Calculated properties

Calculations on gaseous Fe(C4H6)(CO)3 (name: (butadiene)tricarbonyliron) with binary-encounter-Bethe (BEB) theory on G0W0 levels//ωB97X-D3(BJ) (remark: not checked against measurements) yield a total electron impact ionisation cross-section at 70 eV of 22.7 Å², a total electron impact ionisation cross-section at 100 eV of 23.0 Å², a total electron impact ionisation cross-section at 200 eV of 19.5 Å², a total electron impact ionisation cross-section at 500 eV of 12.2 Å² and a total electron impact ionisation cross-section at 1000 eV of 7.56 Å². Calculations on perovskite CaTiO$_3$:Nd,Al (1 Nd_Ca + 1 Al_Ti per 8 f.u.) (single-domain crystal at 0 K modeled by one zero-stress SQS, strain held fixed, space group P1, pseudocubic lattice constants a ≤ b ≤ c) with PBEsol (remark: the same calculation in r2SCAN+rVV10 missed its lab check; the perovskite cell's tilts and polarity may come from its cation order; the cell is polar, so this may be a frozen ferroelectric's response; r2SCAN+rVV10 overestimates undoped CaTiO3's permittivity) yield a mean static dielectric constant ε$_0$ of 186, an ε$_s$ along a of 186, a zero-frequency dielectric constant for E ∥ b of 262 and a static k value in the c direction of 110.